We ran LDA on In2Al2N3As (Cm) (remark: doubtful: it includes the strain energy of another functional's geometry) and found that its formation energy per atom is -0.52 eV/atom.